copper diffusion along the Σ5 (210)[001] symmetric tilt grain boundary in fcc iridium by RPBE (remark: the same calculation in r2SCAN missed its lab check) => segregation energy, E_seg, with respect to the most stable bulk site in Ir (negative for attraction) -0.18 eV